Within PBE, TaNbMo2P4 (space group Pmm2) is found to have a density of states within about 0.2 eV of the Fermi level of 0.425 states/eV per atom.

Within PBE, Hf2CTe2 (space group I4/mmm) (remark: doubtful) is found to have a density of states within about 0.2 eV of the Fermi level of 0.211 states/eV per atom.

alpha-Ta was studied in WC, where its density of states within about 0.2 eV of the Fermi level equals 1.320 states/eV per atom and its mean Fermi velocity equals 6.062 10⁵ m/s.

Within rev-vdW-DF2, Sn2Si3CGe4 (space group R3m) (at 2 GPa) is found to have a density of states within about 0.2 eV of the Fermi level of 0.141 states/eV per atom.

Within WC, MoVTaSi6 (space group P2) is found to have a density of states within about 0.2 eV of the Fermi level of 0.402 states/eV per atom.

hcp Cd (space group P63/mmc) (-2% biaxial strain in the (0001) plane) was studied in AM05, where its density of states within about 0.2 eV of the Fermi level equals 0.199 states/eV per atom and its mean Fermi velocity equals 14.58 10⁵ m/s.

Within PBE, CoSn2 (space group I4/mcm) (+3% biaxial strain in the (001) plane) is found to have a density of states within about 0.2 eV of the Fermi level of 0.607 states/eV per atom, an energy relative to the unstrained cell of 20.64 meV/atom and a mean in-plane stress, positive in tension of 5.567 GPa.

Within PBE, Pd2Ni2GeSi3 (space group Pm) is found to have a density of states within about 0.2 eV of the Fermi level of 0.311 states/eV per atom.